- intermetallic PtPb4(101) slab (space group P4/nbm, no. 125), 6.7-Å-thick slab: r2SCAN+SOC (remark: doubtful: it includes the strain energy of another functional's geometry) surface energy 0.4 J/m²
- aluminum nitride AlN (space group Fm-3m, no. 225), (110) surface, 4.3-Å-thick slab: LDA (remark: doubtful: it includes the strain energy of another functional's geometry) surface energy 4.2 J/m²
- FeB-type HfSi(100) slab (space group Pnma, no. 62), 10.3-Å-thick slab: MACE-MPA-0 (machine-learned potential) surface energy 2.3 J/m²
- intermetallic RuCoNi(010) slab (space group P21/m, no. 11), 5.1-Å-thick slab: PBEsol surface energy 2.9 J/m²